(30-32)[1-210] symmetric tilt GB in hcp Os | r2SCAN (remark: this method missed its lab check) | grain boundary formation energy 2.095 J m⁻² | areal excess volume 0.22 angstrom
a-InGaZnO4 at a low density of 5.53 g/cm³, Ga atom (neighbours O at 1.83, 1.85, 1.88 and 1.93 Å; nearest metal Zn at 3.10 Å; 2.61 Å from the defect) at interstitial H (charge 0; as H on metal; nearest metals Zn at 1.7 Å, Zn at 1.8 Å, Ga at 2.6 Å, Ga at 3.3 Å and Zn at 3.3 Å) | r2SCAN (remark: a learned potential made the glass; this method's Ga and In couplings were 30 to 70% too small in two measured radicals; the isotropic part lacks core polarization; this form is never the stable one in HSE06) | ⁶⁹Ga isotropic hyperfine coupling constant -22.5 MHz | ⁶⁹Ga hyperfine tensor principal component with the smallest absolute value -21.4 MHz | intermediate-magnitude principal value of the ⁶⁹Ga hyperfine tensor -22.6 MHz | largest-magnitude principal value of the ⁶⁹Ga hyperfine tensor -23.4 MHz
alpha-AlF3(11-20), reaction AlH2* + F* + SiH4(g) → AlH3* + SiH3F(g) at a top Al atom (originally bonded to 5 F), 1.39 nm² surface cell | r2SCAN+rVV10 (remark: not checked against measurements; a state may be metastable) | ΔE_rxn for the ligand-uptake step 1.19 eV
bare C54-TiSi2(001), C atom (bonded to H and 2 C; one of 4 alike) of intact adsorbed RuCp2, coverage 0.64 per nm² | RPBE ΔSCF on r2SCAN+rVV10 geometries (remark: its lab check passed, but had no case like this; the thin slab distorts; the surface is metastable, as it has a lower form; partly dissociated, with a bond stretched by over 18%; a charge-transfer final state, so the main line may lie higher) | C 1s binding energy (referenced to the Fermi level, calibrated to one measured line) 284.12 eV